Computed values

HSE06 on r2SCAN geometries gives an O atom (bonded to 2 Ga and 1 Zn; 3.51 Å from the defect) at interstitial H (charge -1; as H on metal; nearest metals In at 1.8 Å, Zn at 2.5 Å, Ga at 2.9 Å, In at 3.1 Å and Ga at 3.1 Å) in amorphous InGaZnO4 (cooled at 3 K/ps) (remark: such values missed their lab check; a learned potential made the glass; usually not the lowest form at this charge; includes a lasting rearrangement of the glass) a quadrupole coupling C_Q of ¹⁷O of 5.59 MHz.
LAK on r2SCAN geometries gives an O atom (bonded to 4 In and 1 Zn at 2.17 to 2.51 Å) in amorphous mixed oxide of indium, gallium and zinc in the atomic proportions 5:1:3 (defect-free, quenched sample 5) (remark: such values missed their lab check; a learned potential made the glass; the sign means little, as η is near 1) a quadrupole coupling C_Q of ¹⁷O of 1.58 MHz.
HSE06 on r2SCAN geometries gives an O atom (bonded to 2 Ga and 1 Zn; 3.65 Å from the defect) at interstitial H (charge -1; as a hydroxyl; nearest metals Ga at 2.5 Å, Zn at 2.7 Å, Ga at 2.8 Å, Zn at 2.9 Å and In at 2.9 Å) in amorphous mixed oxide of indium, gallium and zinc in the atomic proportions 1:3:6 (remark: such values missed their lab check; a learned potential made the glass; metals trap two of the electrons, and in HSE06 such forms are almost never as stable as charge +1; includes a lasting rearrangement of the glass) a quadrupole coupling C_Q of ¹⁷O of 4.73 MHz.
LAK on r2SCAN geometries predicts that an O atom (bonded to 3 In and 1 Ga; 2.79 Å from the defect) at an O vacancy (charge +2; the missing O was bonded to 4 In; nearest metals In at 2.3 Å, In at 2.3 Å, In at 2.5 Å, In at 2.7 Å and Ga at 3.8 Å) in amorphous indium gallium oxide with an atomic In:Ga ratio of 2:1 (remark: such values missed their lab check; a learned potential made the glass) has a quadrupole coupling C_Q of ¹⁷O of -3.22 MHz.
r2SCAN gives an O atom (bonded to 2 Ga and 1 Zn; to 1 In and 2 Ga without the defect; 3.99 Å from the defect) at an O vacancy (charge 0; the missing O was bonded to 1 In and 2 Ga; nearest metals In at 1.2 Å, Ga at 1.6 Å, Ga at 3.2 Å, Ga at 3.3 Å and Ga at 3.4 Å) in amorphous mixed oxide of indium, gallium and zinc in the atomic proportions 1:4:1 (remark: such values missed their lab check; a learned potential made the glass; includes a lasting rearrangement of the glass) a quadrupole coupling C_Q of ¹⁷O of -3.68 MHz and a field-gradient asymmetry η of 0.70.
LAK on r2SCAN geometries predicts that an O atom (neighbours Ga at 1.81 Å (which has 4 O), Ga at 1.90 Å (4 O), Zn at 1.93 Å (3 O); 2.77 Å from the defect) at an O vacancy holding one H (charge +1; as H on metal; the missing O was bonded to 2 Ga and 1 Zn; nearest metals Ga at 1.6 Å, Zn at 2.3 Å, Ga at 2.8 Å, Ga at 2.8 Å and Ga at 3.2 Å) in amorphous gallium zinc oxide with an atomic Ga:Zn ratio of 5:1 (remark: such values missed their lab check; a learned potential made the glass) has a quadrupole coupling C_Q of ¹⁷O of 4.93 MHz and a field-gradient asymmetry η of 0.88.
LAK on r2SCAN geometries gives an O atom (bonded to 2 In and 2 Zn; 3.61 Å from the defect) at interstitial H (charge -1; as a hydroxyl; nearest metals Zn at 2.3 Å, In at 2.5 Å, Zn at 2.6 Å, In at 2.8 Å and In at 2.8 Å) in amorphous mixed oxide of indium, gallium and zinc in the atomic proportions 2:1:3 (remark: such values missed their lab check; a learned potential made the glass; it may ionize in a larger cell; metals trap two of the electrons, and in HSE06 such forms are almost never as stable as charge +1) a quadrupole coupling C_Q of ¹⁷O of 2.30 MHz.
HSE06 on r2SCAN geometries gives an O atom (bonded to 4 In; 2.67 Å from the defect) (the lower in coupling of 2 such) at an O vacancy holding two H (charge 0; as two H on metals; the missing O was bonded to 3 In and 1 Ga; nearest metals In at 2.1 Å, Ga at 2.2 Å, In at 2.3 Å, In at 2.4 Å and In at 3.3 Å) in amorphous indium gallium oxide with an atomic In:Ga ratio of 3:1 (remark: such values missed their lab check; a learned potential made the glass) a quadrupole coupling C_Q of ¹⁷O of 2.26 MHz.
HSE06 on r2SCAN geometries predicts that an O atom (bonded to 1 In and 3 Zn; 3.74 Å from the defect) at an O vacancy with one H 3.7 Å away (charge -1; as H on metal; the missing O was bonded to 1 In, 1 Ga and 2 Zn; the metals nearest to the vacant site are Zn at 1.6 Å, In at 2.0 Å, In at 2.2 Å, Zn at 2.3 Å and Ga at 3.0 Å) in amorphous mixed oxide of indium, gallium and zinc in the atomic proportions 4:2:3 (remark: such values missed their lab check; a learned potential made the glass; it may ionize in a larger cell; metals trap two of the electrons, and in HSE06 such forms are almost never as stable as charge +1) has a quadrupole coupling C_Q of ¹⁷O of -3.48 MHz.
LAK on r2SCAN geometries predicts that an O atom (bonded to 3 Ga; 3.60 Å from the defect) at an O vacancy holding two H (charge +2; as one H on metal and a hydroxyl; the missing O was bonded to 1 In and 2 Ga; nearest metals Ga at 1.8 Å, Ga at 1.9 Å, In at 2.3 Å, Ga at 3.1 Å and Ga at 3.3 Å) in amorphous indium gallium oxide with an atomic In:Ga ratio of 1:5 (remark: such values missed their lab check; a learned potential made the glass) has a quadrupole coupling C_Q of ¹⁷O of 4.79 MHz.
LAK on r2SCAN geometries gives an O atom (bonded to 1 Ga and 2 Zn; 3.03 Å from the defect) at an O vacancy (charge 0; the missing O was bonded to 2 Ga and 1 Zn; nearest metals Ga at 1.5 Å, Ga at 1.6 Å, Zn at 2.3 Å, Zn at 3.3 Å and Ga at 3.6 Å) in amorphous gallium zinc oxide with an atomic Ga:Zn ratio of 1:1 (remark: such values missed their lab check; a learned potential made the glass) a quadrupole coupling C_Q of ¹⁷O of 5.46 MHz.
r2SCAN predicts that an O atom (bonded to 4 In; 1.88 Å from the defect) at an O vacancy with one H 3.1 Å away (charge -1; as H on metal; the missing O was bonded to 4 In; the metals nearest to the vacant site are In at 1.7 Å, In at 1.9 Å, In at 2.2 Å, In at 3.1 Å and In at 3.7 Å) in amorphous mixed oxide of indium, gallium and zinc in the atomic proportions 10:1:1 (remark: such values missed their lab check; a learned potential made the glass; it may ionize in a larger cell; metals trap two of the electrons, and in HSE06 such forms are almost never as stable as charge +1) has a quadrupole coupling C_Q of ¹⁷O of 2.48 MHz and a field-gradient asymmetry η of 0.53.
HSE06 on r2SCAN geometries gives an O atom (bonded to 2 In and 1 Ga; 3.88 Å from the defect) at interstitial H (charge +1; as a hydroxyl; nearest metals Ga at 2.5 Å, In at 2.9 Å, In at 2.9 Å, Ga at 3.0 Å and Ga at 3.2 Å) in amorphous indium gallium oxide with an atomic In:Ga ratio of 1:2 (remark: such values missed their lab check; a learned potential made the glass; the structure isn't a minimum in HSE06) a quadrupole coupling C_Q of ¹⁷O of 5.66 MHz.
LAK on r2SCAN geometries gives an O atom (bonded to 1 In, 2 Ga and 1 Zn at 1.88 to 2.26 Å) in amorphous mixed oxide of indium, gallium and zinc in the atomic proportions 1:2:1 (defect-free, quenched sample 7) (remark: such values missed their lab check; a learned potential made the glass) a quadrupole coupling C_Q of ¹⁷O of 3.11 MHz.
r2SCAN with semicore states predicts that an O atom (bonded to 1 In, 1 Ga and 1 Zn at 1.83 to 2.25 Å) in amorphous mixed oxide of indium, gallium and zinc in the atomic proportions 2:1:1 (defect-free, quenched sample 8) (remark: such values missed their lab check; a learned potential made the glass) has a quadrupole coupling C_Q of ¹⁷O of 5.11 MHz.
HSE06 on r2SCAN geometries predicts that an O atom (bonded to 3 In and 1 Zn; 2.85 Å from the defect) at an O vacancy holding two H (charge +2; as one H on metal and a hydroxyl; the missing O was bonded to 2 In and 2 Zn; nearest metals Zn at 2.2 Å, In at 2.2 Å, Zn at 2.3 Å, In at 2.6 Å and In at 2.9 Å) in amorphous indium zinc oxide with an atomic In:Zn ratio of 2:1 (remark: such values missed their lab check; a learned potential made the glass; includes a lasting rearrangement of the glass) has a quadrupole coupling C_Q of ¹⁷O of -4.06 MHz.
HSE06 on r2SCAN geometries predicts that an O atom (bonded to 1 Ga and 3 Zn; 3.49 Å from the defect) at interstitial H (charge -1; as H on metal; nearest metals Zn at 1.7 Å, Zn at 2.0 Å, Zn at 2.4 Å, Zn at 2.5 Å and Zn at 2.9 Å) in amorphous gallium zinc oxide with an atomic Ga:Zn ratio of 1:5 (remark: such values missed their lab check; a learned potential made the glass; usually not the lowest form at this charge) has a quadrupole coupling C_Q of ¹⁷O of -3.23 MHz.
HSE06 on r2SCAN geometries gives an O atom (bonded to 2 Ga and 1 Zn; 3.56 Å from the defect) at interstitial H (charge +1; as a hydroxyl; nearest metals Ga at 2.4 Å, Zn at 2.6 Å, In at 3.0 Å, Ga at 3.1 Å and Zn at 3.3 Å) in amorphous mixed oxide of indium, gallium and zinc in the atomic proportions 1:3:2 (remark: such values missed their lab check; a learned potential made the glass) a quadrupole coupling C_Q of ¹⁷O of 5.86 MHz.
LAK on r2SCAN geometries gives an O atom (bonded to 1 In and 3 Zn; 3.57 Å from the defect) at interstitial H (charge +1; as a hydroxyl; nearest metals Zn at 2.2 Å, Zn at 2.3 Å, Zn at 2.5 Å, Zn at 2.7 Å and Zn at 2.7 Å) in amorphous indium zinc oxide with an atomic In:Zn ratio of 1:3 (remark: such values missed their lab check; a learned potential made the glass) a quadrupole coupling C_Q of ¹⁷O of 0.78 MHz.
HSE06 on r2SCAN geometries predicts that an O atom (bonded to 3 In and 1 Zn; 3.44 Å from the defect) at an O vacancy (charge 0; the missing O was bonded to 4 In; nearest metals In at 1.6 Å, In at 1.9 Å, In at 2.0 Å, In at 2.7 Å and In at 3.6 Å) in amorphous In-Ga-Zn oxide (In:Ga:Zn = 4:1:1) (remark: such values missed their lab check; a learned potential made the glass) has a quadrupole coupling C_Q of ¹⁷O of -2.13 MHz.
r2SCAN gives an O atom (bonded to 2 In and 2 Ga; 2.73 Å from the defect) at an O vacancy holding one H (charge -1; as H on metal; the missing O was bonded to 1 In, 1 Ga and 2 Zn; nearest metals Ga at 1.8 Å, Zn at 2.1 Å, In at 2.4 Å, Zn at 2.7 Å and Ga at 3.2 Å) in amorphous mixed oxide of indium, gallium and zinc in the atomic proportions 3:2:1 (remark: such values missed their lab check; a learned potential made the glass; it may ionize in a larger cell; metals trap two of the electrons, and in HSE06 such forms are almost never as stable as charge +1) a quadrupole coupling C_Q of ¹⁷O of -3.35 MHz and a field-gradient asymmetry η of 0.62.
r2SCAN with semicore states gives an O atom (bonded to 1 In and 2 Ga at 1.84 to 2.26 Å) in amorphous In-Ga-Zn oxide (In:Ga:Zn = 2:3:1) (defect-free, quenched sample 3) (remark: such values missed their lab check; a learned potential made the glass) a quadrupole coupling C_Q of ¹⁷O of 6.35 MHz.
LAK on r2SCAN geometries predicts that an O atom (bonded to 2 In and 2 Zn at 1.91 to 2.28 Å) in amorphous indium zinc oxide with an atomic In:Zn ratio of 1:5 (defect-free, quenched sample 5) (remark: such values missed their lab check; a learned potential made the glass) has a quadrupole coupling C_Q of ¹⁷O of -1.53 MHz.
HSE06 on r2SCAN geometries predicts that an O atom (bonded to 2 In and 2 Zn; 3.52 Å from the defect) at an O vacancy holding two H (charge +2; as one H on metal and a hydroxyl; the missing O was bonded to 4 In; nearest metals In at 2.1 Å, In at 2.3 Å, In at 2.3 Å, In at 2.6 Å and Ga at 3.5 Å) in amorphous mixed oxide of indium, gallium and zinc in the atomic proportions 3:1:2 (remark: such values missed their lab check; a learned potential made the glass) has a quadrupole coupling C_Q of ¹⁷O of 1.45 MHz.